Crystal; Symmetry; Theory; Computed Eg [eV]
AgAuZnSiS4; #82; B1WC; 1.9